Calculated properties

TiOsP [P-62m], Nb substituting for Ti, 11.1% Nb; PBEsol; average DOS within approximately ±0.4 eV of the Fermi level: 0.600 states/eV per atom
cubic Ag (elemental silver) [Fm-3m]; RPBE; average DOS within approximately ±0.4 eV of the Fermi level: 0.298 states/eV per atom; G_VRH: 24.02 GPa; VRH Young's modulus: 65.05 GPa; stiffness matrix element C11: 91.84 GPa; stiffness matrix element C12: 65.37 GPa; stiffness matrix element C44: 35.79 GPa [experimental value: shear modulus = 30.3 GPa (fcc), Young's modulus = 79 GPa (polycrystal, 291 K, worked, static or longitudinal vibrations), C11 = 124 GPa (A1, single crystal, 298 K, adiabatic), C12 = 93.4 GPa (single crystal, 293 K), C44 = 46.12 GPa (single crystal, 293 K, adiabatic)]
monoclinic ordered Pt2Ge0.25Si0.75 [C2/m], substitutional Ga on the Si site (site 1 of 2), doped with 16.7% gallium; rSCAN; average DOS within approximately ±0.4 eV of the Fermi level: 0.277 states/eV per atom
trigonal MgYAg [P31m]; LDA; average DOS within approximately ±0.4 eV of the Fermi level: 0.869 states/eV per atom
B2 TiFe, neutral Ti monovacancy, 32-atom host supercell; PBE; average DOS within approximately ±0.4 eV of the Fermi level: 0.517 states/eV per atom
tetragonal PtNiSi [I-4m2]; PBE; average DOS within approximately ±0.4 eV of the Fermi level: 0.435 states/eV per atom
monoclinic HfZr2TiSi4 [Pm], neutral Hf monovacancy, 32-atom host supercell; r2SCAN+D3(BJ)-ATM; average DOS within approximately ±0.4 eV of the Fermi level: 0.396 states/eV per atom
A15 niobium-germanium [Pm-3n]; r2SCAN+rVV10 (remark: doubtful); average DOS within approximately ±0.4 eV of the Fermi level: 0.963 states/eV per atom
trigonal GeSi4C4Sn [P3m1]; LDA; average DOS within approximately ±0.4 eV of the Fermi level: 0.134 states/eV per atom
Mg2Mo3O8 [P63mc]; LDA (remark: doubtful: the average over energy may be far from the value at the Fermi level itself, and can even change the other way); average DOS within approximately ±0.4 eV of the Fermi level: 0.075 states/eV per atom
Hf2CSn MAX phase, neutral C monovacancy, 32-atom host supercell; PBE (remark: doubtful); average DOS within approximately ±0.4 eV of the Fermi level: 0.391 states/eV per atom
hexagonal ZrSeTe [P-6m2], substitutional As on the Se site, 1/8 substitution; LDA; average DOS within approximately ±0.4 eV of the Fermi level: 0.452 states/eV per atom
hexagonal Hf3Nb2Al3 [P63/mcm]; PBEsol; average DOS within approximately ±0.4 eV of the Fermi level: 0.719 states/eV per atom
Ir2P [Fm-3m], Au substituting for Ir, 1 in 16; optB88-vdW; average DOS within approximately ±0.4 eV of the Fermi level: 0.274 states/eV per atom
Mo3ReS8 [Pmm2], As substituting for S (site 3 of 4), 6.25% As; rev-vdW-DF2 (remark: doubtful: the average over energy may be far from the value at the Fermi level itself, and can even change the other way); average DOS within approximately ±0.4 eV of the Fermi level: 0.286 states/eV per atom
Sr2RuPbO6 [C2/m]; PBE; average DOS within approximately ±0.4 eV of the Fermi level: 0.257 states/eV per atom; spin polarization around the Fermi energy: -35.14 %; ΔH_mix relative to SrRuO3 (Cmcm) and SrPbO3 (Cmcm): 20.82 meV per atom
Ru2B3 [P63/mmc], neutral H interstitial, 40-atom cell; PBE+D2; average DOS within approximately ±0.4 eV of the Fermi level: 0.225 states/eV per atom
Ru [Fm-3m], Co substituting for Ru, 1 in 27; LAK; average DOS within approximately ±0.4 eV of the Fermi level: 1.102 states/eV per atom
tetragonal Ni2TlS2 [I4/mmm], substitutional Sn on the Ni site, 1/10 substitution; PBEsol; average DOS within approximately ±0.4 eV of the Fermi level: 0.802 states/eV per atom
SnGeSi [P3m1], Ga substituting for Ge (next to 3 Ge and 1 Sn), 1 in 8; LDA; average DOS within approximately ±0.4 eV of the Fermi level: 0.132 states/eV per atom
rhombohedral SrNbO3 [R-3m]; r2SCAN; average DOS within approximately ±0.4 eV of the Fermi level: 0.234 states/eV per atom
trigonal VMo3N4 [P-3m1]; r2SCAN; average DOS within approximately ±0.4 eV of the Fermi level: 0.413 states/eV per atom
filled skutterudite LaFe4P12, substitutional Mn on the Fe site, doped with 12.5% manganese; PBEsol; average DOS within approximately ±0.4 eV of the Fermi level: 0.323 states/eV per atom; spin polarization around the Fermi energy: -36.42 %; net spin magnetisation per cell: 2.476 μ_B; maximum spin magnetic moment on a single atom: 2.092 μ_B
orthorhombic Co3Ni2Si10 [Immm]; optB88-vdW; average DOS within approximately ±0.4 eV of the Fermi level: 0.227 states/eV per atom
wilkmanite (trinickel tetraselenide), substitutional Cl on the Se site (4-fold site), 1/16 substitution; PBEsol; average DOS within approximately ±0.4 eV of the Fermi level: 0.618 states/eV per atom
tetragonal PdNiGe [P4/nmm], substitutional Co on the Ni site, doped with 25% cobalt; MS2; average DOS within approximately ±0.4 eV of the Fermi level: 0.243 states/eV per atom
tetragonal TiSb2 (titanium diantimonide) [I4/mcm], substitutional Sn on the Sb site, 1/16 substitution; LDA (remark: doubtful: the average over energy may be far from the value at the Fermi level itself, and can even change the other way); average DOS within approximately ±0.4 eV of the Fermi level: 0.424 states/eV per atom
cubic TeS3 [Im-3m], substitutional P on the Te site, 1/8 substitution; LDA; average DOS within approximately ±0.4 eV of the Fermi level: 0.524 states/eV per atom
Mo4GaSe8 [F-43m]; PBEsol (remark: doubtful); average DOS within approximately ±0.4 eV of the Fermi level: 0.378 states/eV per atom; spin polarization around the Fermi energy: -20.05 %
cubic CuNi5O8 [F-43m]; PBEsol; average DOS within approximately ±0.4 eV of the Fermi level: 0.573 states/eV per atom; ΔH_mix relative to Ni3O4 (Fd-3m) and Cu3O4 (Fd-3m): -50.80 meV per atom
tetragonal CuRh2S4 [I41/amd]; PBEsol (remark: doubtful); average DOS within approximately ±0.4 eV of the Fermi level: 0.477 states/eV per atom
triclinic NbReSi4 [P-1]; PBEsol; average DOS within approximately ±0.4 eV of the Fermi level: 0.209 states/eV per atom